{"compound": "BaCuGe", "space_group": "P-6m2", "method": "r2SCAN meta-GGA", "electrons per atom (filled shells, Ge 4p)": 3.8, "band centre from the Fermi level (filled shells, Ge 4p) [eV]": -1.58}
{"compound": "Bi₂In₃O₈", "space_group": "C2/m", "method": "r2SCAN meta-GGA", "nearest neighbours (In–O) [Å]": 2.14, "nearest neighbours (Bi–O) [Å]": 2.17}
{"compound": "Cu₃SbS₂", "space_group": "C2/m", "method": "r2SCAN meta-GGA", "permittivity at 633 nm (ε1)": 1.4, "permittivity at 633 nm (ε2)": 11}
{"compound": "Ta₂VC₃", "space_group": "C2/m", "method": "r2SCAN meta-GGA", "elastic constant (C46) [GPa]": 22.5}
{"compound": "LiTa₂SbO₈", "space_group": "Cmmm", "method": "r2SCAN meta-GGA", "electrons per atom (filled shells, O 2p)": 5.0, "band centre from the valence band top (filled shells, O 2p) [eV]": -2.66}
{"compound": "C₃H₆LiO₇P", "space_group": "P-1", "method": "HSE06 hybrid DFT", "calculated least direct gap [eV]": 4.77, "calculated band gap with spin-orbit coupling [eV]": 4.71}
{"compound": "Ba₈Ru₃N₈", "space_group": "C2/m", "method": "r2SCAN meta-GGA", "calculated band gap [eV]": 0.00}
{"compound": "Na3Ba2B6O12F", "space_group": "P63/m", "method": "r2SCAN meta-GGA", "calculated least direct gap [eV]": 5.45}